First-principles data

## hexagonal MoP (space group P-6m2, #187), point defect Co_Mo
r2SCAN results
Bader charge of Co: 0.42 e
magnetic moment of Co: 1.34 μB
relaxation volume: -2.8 Å³
shortest Co-P distance: 2.42 Å

## amorphous indium gallium zinc oxide with an atomic ratio of In:Ga:Zn = 4:2:3, In atom (bonded to 6 O; 2.70 Å from the defect) at interstitial H (charge -1; as H on metal; nearest metals Ga at 1.6 Å, Zn at 2.0 Å, In at 2.7 Å, Zn at 3.0 Å and Zn at 3.3 Å)
HSE06 on r2SCAN geometries results
remark: such values missed their lab check, which had only other elements; a learned potential made the glass; usually not the lowest form at this charge
quadrupole coupling C_Q of ¹¹⁵In: 239 MHz

## amorphous indium gallium zinc oxide with an atomic ratio of In:Ga:Zn = 4:1:1, In atom (bonded to 5 O; 3.44 Å from the defect) at an O vacancy holding one H (charge -1; as H on metal; the missing O was bonded to 4 In; nearest metals Ga at 1.7 Å, In at 1.7 Å, In at 1.8 Å, In at 3.2 Å and Zn at 3.6 Å)
r2SCAN results
remark: not checked against measurements; a learned potential made the glass; it may ionize in a larger cell; metals trap two of the electrons, and in HSE06 such forms are almost never as stable as charge +1; without the cell's charged background, about 0.2 eV higher per unit of positive charge; with the core hole its sign may differ
initial-state In 1s binding-energy shift (relative to its element's mean in the defect-free film): 0.13 eV
initial-state In 1s binding-energy shift (relative to the same atom without the defect): 0.14 eV

## tetragonal (P42/nmc) HfO2 with Ca on 3.12% of the cation sites and Nb on 6.25% of the cation sites, stress-free, one quasi-random Hf29Nb2CaO64 cell
HSE06 results
remark: not checked against measurements; the tetragonal cell is distorted, and is tetragonal only on average
shortest edge of the pseudocubic cell: 5.080 Å
middle edge of the pseudocubic cell: 5.088 Å
longest edge of the pseudocubic cell: 5.160 Å

## amorphous indium gallium zinc oxide with an atomic ratio of In:Ga:Zn = 1:3:2, Ga atom (bonded to 4 O; 3.89 Å from the defect) at interstitial H (charge -1; as a hydroxyl; nearest metals Zn at 2.5 Å, In at 2.7 Å, Ga at 2.8 Å, In at 2.8 Å and In at 3.0 Å)
r2SCAN results
remark: such values missed their lab check; a learned potential made the glass; metals trap two of the electrons, and in HSE06 such forms are almost never as stable as charge +1; includes a lasting rearrangement of the glass
quadrupole coupling C_Q of ⁷¹Ga: -14.1 MHz
field-gradient asymmetry η: 0.66

## removal of one chlorine atom from an isolated CClBr2 molecule to leave CBr2
r2SCAN-D4//ωB97X-D3(BJ) results
remark: not checked against measurements
bond dissociation energy at 0 K: 3.11 eV

## breakup of surface-bound CH3O into an adsorbed CH3 fragment and one oxygen adatom on the scandium/silicon-terminated (010) face of ScSi (c the shortest axis, b the longest)
r2SCAN+rVV10//rev-vdW-DF2 results
remark: the same calculation in rev-vdW-DF2 missed its lab check
activation barrier from the adsorbed reactant: 1.69 eV

## CaTiO3 perovskite, (111)-oriented film under -2% biaxial strain, space group P21/c, pseudocubic axes with a ≤ b ≤ c, single domain, 0 K, constant strain
LDA results
remark: the same calculation in r2SCAN+rVV10 missed its lab check; r2SCAN+rVV10 overestimates undoped CaTiO3's permittivity
permittivity between fields of ±1 MV/cm (normal to the film): 121
polarization induced by 1 MV/cm (normal to the film): 10.61 μC/cm²
energy density stored at 1 MV/cm (normal to the film): 5.12 J/cm³

## dissociative electron capture by gaseous MoSCl3 to give MoSCl2 + Cl⁻
CCSD(T)//ωB97X-D3(BJ) results
remark: not checked against measurements; some of this molecule's thresholds have a large triples correction
thermochemical threshold energy at 0 K: -0.17 eV

## one N atom replacing one O atom in a-InGaZnO4 at a reduced density of 4.75 g/cm³, threefold O site in the pristine host with Ga at 1.80 Å and Zn at 1.91 and 2.10 Å, E_F = E_C, ½N2 and ½O2 as references
HSE06 results
remark: a learned potential made the glass; not checked against measurements, and a related check on crystals missed; one site in one model
formation energy (charge +1): 5.89 eV
formation energy (charge -1): 3.92 eV

## bare Co(0001), reaction SiMe2(NMe2)2 → SiMe2(NMe2)* + NMe2* (SiMe2(NMe2)2 = bis(dimethylamino)dimethylsilane), 0.84 nm² cell
RPBE//r2SCAN+rVV10 results
remark: not checked against measurements
reaction energy (from the separated reactants to the adsorbed products, with the surface annealed): 1.32 eV

## polar orthorhombic (Pca21) HfO2 with Ti on 12.5% of the cation sites, (001) film at -2% biaxial strain, one quasi-random Hf28Ti4O64 cell, single domain, axis 1 the long one and 3 along the polarization as counted from fluorite
r2SCAN+rVV10 results
remark: not checked against measurements
piezoelectric constant d33,f of a clamped film (along its normal): -1.67 pm/V

## unsupported (011) nanosheet comprising 8 cationic layers of m-ZrO2 (P21/c), O → 2 F substitution, 3 per 38 Å² on each side
r2SCAN+rVV10 results
remark: not checked against measurements
change from the bulk in the spacing between cation layers 1 and 2 (counted from the surface, mean of both faces): 4.3 %
change from the bulk in the spacing between cation layers 2 and 3 (counted from the surface, mean of both faces): -2.9 %
change from the bulk in the spacing between cation layers 3 and 4 (counted from the surface, mean of both faces): 5.9 %
change from the bulk in the spacing between cation layers 4 and 5 (counted from the surface, mean of both faces): -3.6 %

## isolated neutral Li–Zn atom pair, lowest-energy electronic state found
scalar-relativistic r2SCAN results
energy of the next electron configuration found above the lowest (0.45 Å apart): 0.31 eV
energy of the next electron configuration found above the lowest (0.5 Å apart): 0.21 eV
energy of the next electron configuration found above the lowest (0.6 Å apart): 0.09 eV
energy of the next electron configuration found above the lowest (0.7 Å apart): 0.51 eV
energy of the next electron configuration found above the lowest (0.8 Å apart): 0.94 eV
energy of the next electron configuration found above the lowest (1.2 Å apart): 0.93 eV

## gas-phase dissociative electron attachment e⁻ + RuCp → Ru + Cp⁻
r2SCAN-D4//ωB97X-D3(BJ) results
remark: not checked against measurements; an atom's spin-orbit lowering may be too small
thermochemical threshold energy at 0 K: 1.43 eV

## rutile TiO2 with 1 Ti replaced by Sn in a supercell of 8 formula units, fully strained epitaxial (110) film on MoO2, monoclinic Cm phase, ideal rutile axes, a ≤ b
PBEsol on r2SCAN+rVV10 geometries results
remark: not checked against measurements
mean Born effective charge of O along a: -2.63 e
mean Born effective charge of O along b: -2.63 e
mean Born effective charge of O along c: -3.42 e

## elementary step RuH2(PF3)3* + * → RuH2(PF3)2* + PF3* on Al-terminated RuAl(100)
RPBE//rev-vdW-DF2 results
remark: this method puts whole depositions too far uphill; an adsorbate has partly split
reaction energy (each species adsorbed separately): -2.44 eV

## gaseous WH2F4, name: tetrafluorodihydridotungsten
ωB97M-V//ωB97X-D3(BJ) results
change in the cation's energy on relaxing from the neutral's geometry (the cation is rearranged): -3.12 eV
change in the anion's energy on relaxing from the neutral's geometry: -0.50 eV

## polar o-phase (Pca21) HfO2(001) capacitor with SrO-terminated SrVO3(001) top and bottom electrodes shorted together, 8 cation planes thick, cubic perovskite SrVO3 strained to fit the film, abrupt single-domain model, polarization counted from cubic fluorite
r2SCAN+rVV10 results
remark: not checked against measurements; the electrode is strained by up to 7.2%; sensitive to spin
out-of-plane electric field in the film (negative if it opposes the polarization): 2.9 MV/cm

## In2O3 (space group Ia-3) with 6.25% of the In atoms replaced by Mo (1.9×10²¹ cm⁻³), ordered array of neutral impurities, 6 nearest-neighbor O, pure host's r2SCAN lattice, local symmetry -3, spin-orbit coupling neglected
LAK on r2SCAN geometries results
remark: the same calculation in HSE06 missed its lab check; another form is close in energy, and other methods may prefer it; dopant states pin the Fermi level, so the carrier count is an estimate
rise of the absorption edge (undoped host with as many electrons in rigid bands): 0.358 eV
optical effective mass (undoped host with as many electrons in rigid bands): 0.267 m_e
unscreened plasma energy (undoped host with as many electrons in rigid bands): 0.770 eV

## antiferroelectric orthorhombic (Pbca) Hf0.5Zr0.5O2 doped with nitrogen at 9.38% of the anion sites and compensated by vacancies at 4.69% of the oxygen sites, zero stress, one Hf16Zr16O55N6 special quasirandom structure (SQS)
r2SCAN+rVV10 results
remark: not checked against measurements
shortest edge of the pseudocubic cell: 5.045 Å
middle edge of the pseudocubic cell: 5.120 Å
longest edge of the pseudocubic cell: 5.189 Å

## In2O3 with an amorphous structure, In atom (neighbours O at 2.21, 2.23, 2.26, 2.27 and 2.32 Å; H at 1.86 Å; nearest metal In at 3.32 Å; 1.86 Å from the defect) at an O vacancy holding one H (charge +1; as H on metal; the missing O was bonded to 3 In; nearest metals In at 2.3 Å, In at 2.7 Å, In at 2.8 Å, In at 2.8 Å and In at 3.6 Å)
r2SCAN results
remark: such values missed their lab check, which had only other elements; a learned potential made the glass
quadrupole coupling C_Q of ¹¹⁵In: -196 MHz
field-gradient asymmetry η: 0.69

## gas-phase reaction La(triaz)3 → La(triaz)2 + triaz, triaz: 1,3-diisopropyltriazenido
ωB97M-V//PBE0-D3(BJ) results
remark: not checked against measurements; the functionals disagree widely
bond dissociation enthalpy at 298 K: 464.2 kJ/mol
Gibbs energy of reaction at 298 K and 1 bar: 398 kJ/mol
Gibbs energy of reaction at 500 K and 1 bar: 350 kJ/mol
Gibbs energy of reaction at 700 K and 1 bar: 302 kJ/mol

## an O vacancy in amorphous In-Ga oxide (In:Ga = 2:1)
HISS results
remark: a learned potential made the glass; not checked against measurements; leaves out sites that trap nothing; some of its traps are shallow in r2SCAN, and may ionise in a larger cell
standard deviation over sites of the transition level (+2/0): 0.36 eV
standard deviation over sites of the transition level (+2/0, after any downhill hop at each charge): 0.33 eV
standard deviation over sites of the transition level (+2/0, with both charges kept at one site): 0.38 eV